Simulation summary

Formula	Space group	System	Method	Remark	Isotropic ⁶⁹Ga hyperfine coupling a [MHz]	Axial ⁶⁹Ga hyperfine coupling b (A∥ = a + 2b) [MHz]
wurtzite GaN	P63mc	Ca on Ga's site next to Cd on Ga's site, charge +1, spin 3/2, about C1 symmetry, nucleus: Ga with 4 N at 1.91 to 1.94 Å, 5.45 Å from the atom with the most spin	HSE06 hybrid DFT	a state with opposed spins is lower; the ground state is unsure; the isotropic part lacks core polarization	-31.7	-0.39